compound & space group & system & functional & result \\
\hline
MoCrTe4 & P-6m2 & +0.75% shear strain between [11-20] and [1-100] & rev-vdW-DF2 & magnetic moment 0.34 Bohr magnetons per atom \\
HfZrO4 & P21 & - & LDA & crystal density 8.239 g/cm^3; mean nearest-neighbour (NN) spacing 2.063 Å; lattice parameter a 5.063 Å; unit cell dimension b 5.160 Å; lattice constant c 5.220 Å; interaxial angle β in the conventional cell 99.49 degrees \\